Calculations on a (0001)-oriented film of Mg4PdAu2 (~15 Å thick, indexed on the ordered crystal's axes, outermost Mg replaced by Al) with rev-vdW-DF2 yield a theoretical band gap of 0.00 eV.
Calculations on a neutral P vacancy defect (VP) (site 1 of 3) in In3P2As (space group Pmm2, No. 25) (24-atom supercell) with r2SCAN yield a mean outward shift of the defect site's first shell of neighbours of -0.231 Å and a largest shift of a host atom of 0.257 Å.
Calculations on a neutral Ga interstitial in Ni6ZnGa8 (space group R-3) (30-atom cell, from the pure elements) with HSE06 (remark: doubtful: it includes the strain energy of another functional's geometry) yield a formation energy of 0.42 eV.
With SCAN+rVV10, we obtain for the (10-10) surface of Hf6PtSe2 (space group P-62m) (19.2 Å film) (remark: doubtful: it includes the strain energy of another functional's geometry) a surface energy of 1.47 J/m².
With vdW-DF-cx, we obtain for the (11-20) facet of TiNb3C2P2 (space group P3m1, No. 156) (t_film = 8.1 Å) a theoretical band gap of 0.00 eV.
Calculations on Cs2InCl5 (space group I4mm) with PBEsol yield a formation energy of -1.65 eV per atom.
Calculations on a (110)-oriented film of MnFe3PtPd (~8 Å thick, indexed on the ordered crystal's axes, outermost Mn replaced by Ni) with HSE06 yield a density of states within about 0.2 eV of the Fermi level of 0.240 states/eV per atom, a spin polarisation near the Fermi level of -21.05 % and a largest spin moment on one atom of 3.856 μB.
With HISS+SOC, we obtain for the (100) surface of InGa4As5 (space group I-4m2) (6.1 Å film) a theoretical band gap of 0.94 eV. As measured, Ga0.8In0.2As (alloy, F-43m) has a band gap of 1.13 eV (film, 300 K, direct; epitaxial single crystal on (100) GaAs, n = 1e17-1e18 cm-3, electroreflectance).
With r2SCAN, we obtain for a neutral Ca antisite on the Al site (CaAl) (site 1 of 5) in Ca2AgAl7 (space group P4mm, No. 99) (relative to the pure elements, supercell of 40 atoms) a formation energy of 2.11 eV.
With PBEsol, we obtain for an O-for-P substitution (OP) in AgCu5P (space group P4/mmm, No. 123) (1-in-4 replacement) a substitution energy of 0.48 eV.
With r2SCAN, we obtain for an In-for-Sn substitution (InSn) in ScCuSnSe2Te (space group Cmcm, No. 63) (1-in-6 replacement) a lattice constant a of 3.941 Å, a lattice constant b of 13.84 Å, a lattice constant c of 10.71 Å, a mean distance from the doped site to its 8 nearest neighbours of 3.230 Å and a change in volume per atom of 1.131 %.
With PBEsol, we obtain for the (11-20) surface of KLiS (space group P63/mmc) (6.2 Å film) a surface energy of 0.54 J/m².
With AM05, we obtain for the (11-20) facet of ordered Hg0.4Zn0.6Se0.6Te0.4 (space group R3m, No. 160) (t_film = 8.5 Å) (remark: doubtful: it includes the strain energy of another functional's geometry) a surface energy of 0.21 J/m².
With SOGGA, we obtain for the (10-11) facet of Sc4HfAl2 (space group R-3m, No. 166) (t_film = 12.3 Å) a density of states within about 0.2 eV of the Fermi level of 1.218 states/eV per atom.
Calculations on Rh2Pd13 (space group P-1, No. 2) with PBEsol (remark: doubtful) yield a largest spin moment on one atom of 0.000 μB and a spin polarisation near the Fermi level of -0.81 %.
With mBEEF, we obtain for the (100) facet of Mg2Ga2Al3 (space group C2/m, No. 12) (t_film = 14.2 Å) a density of states within about 0.2 eV of the Fermi level of 0.353 states/eV per atom.
Calculations on the (010) surface of W3MoN4 (space group Pmn21) (11.4 Å film) with HISS (remark: doubtful: it includes the strain energy of another functional's geometry) yield a surface energy of 1.83 J/m².
Calculations on an ultrathin sheet of InPbClI2 with PBEsol yield a lattice constant a of 4.504 Å, a lattice constant b of 10.94 Å and a height between the outermost atoms of 5.928 Å.
With EAM (force field), we obtain for the (11-20) surface of Pt2NiAg (space group R-3m) (8.2 Å film) a surface energy of 2.11 J/m².
Calculations on the (11-20) facet of CdInSbS (space group R3m, No. 160) (t_film = 11.0 Å) with r2SCAN yield an ionization potential of 5.14 eV.
Calculations on HfTi2B4 (space group Immm, No. 71) with r2SCAN yield a lattice constant a of 3.089 Å, a lattice constant b of 3.360 Å and a lattice constant c of 13.92 Å.
Calculations on a Re-for-Pt substitution (RePt) in A15 Cr3Pt (25% Re doping) with MS0 yield a density of states within about 0.4 eV of the Fermi level of 1.175 states/eV per atom.
With HSE06, we obtain for a neutral As self-interstitial (As_{i}) in In2AlPAs2 (space group P1, No. 1) (24-atom supercell) a theoretical widest gap near the Fermi level of 0.364 eV and a theoretical gap between filled and empty levels of 0.000 eV.
With HSE06, we obtain for a neutral Mo vacancy defect (VMo) in TiNbMo2N4 (space group P-6m2, No. 187) (32-atom supercell) a density of states within about 0.4 eV of the Fermi level of 0.275 states/eV per atom.
With HSE06, we obtain for the (010) facet of Sr2AgGa (space group Amm2, No. 38) (t_film = 9.1 Å) a work function of 2.80 eV.
With r2SCAN, we obtain for a neutral Cu interstitial in In5GaP2Sb4 (space group Cm) (24-atom cell) a largest shift of a host atom of 0.204 Å.
Calculations on the (110) facet of SrLaAgIn (space group F-43m, No. 216) (t_film = 8.2 Å) with HSE06 yield a work function of 3.14 eV.
With LDA, we obtain for YCu2Ga2 (space group I4/mmm, No. 139) a density of states within about 0.4 eV of the Fermi level of 0.484 states/eV per atom.
Calculations on LaGaAl2O6 (space group P-1, No. 2) with rMS-RPBEl (remark: doubtful: it includes the strain energy of another functional's geometry) yield an energy of mixing from LaAlO3 and GaAlO3 in the P21/m structure of 15.20 meV/atom.
With BEEF-vdW, we obtain for the (11-20) facet of Nb2WTiC4 (space group R3m, No. 160) (t_film = 7.7 Å) a work function of 4.21 eV.
Calculations on a neutral P vacancy defect (VP) (site 2 of 3) in ordered InP0.5Sb0.5 (space group Pm, No. 6) (relative to the pure elements, supercell of 24 atoms) with PBEsol yield a formation energy of 2.17 eV.
Calculations on the (101) facet of Ti4CoGe3 (space group I4/mcm, No. 140) (t_film = 11.0 Å) with PBEsol yield a surface energy of 1.96 J/m².